Simulation summary

SnNi (Pnma) (uniaxial [001] strain of -0.75%) was studied in BLYP, where its DOS within ~0.2 eV of E<sub>F</sub> equals 0.281 states/eV per atom.